DFT results

Be2HgSe4Zn in I-4 was studied in PBEsol (remark: without LO-TO splitting), where its top zone-centre optical mode equals 518 cm⁻¹.
Within PBEsol, CdHgS2 in R3m (remark: without LO-TO splitting) is found to have a top zone-centre optical mode of 292 cm⁻¹.
Within PBEsol, At4CdZn in P222_1 ([010], [001] shear strain component = +5.4%) (remark: without LO-TO splitting) is found to have a top zone-centre optical mode of 171 cm⁻¹.
Within PET-OMat-S (machine-learned potential), Cr5Ga2Hf in P-4m2 (remark: without LO-TO splitting) is found to have a top zone-centre optical mode of 326 cm⁻¹.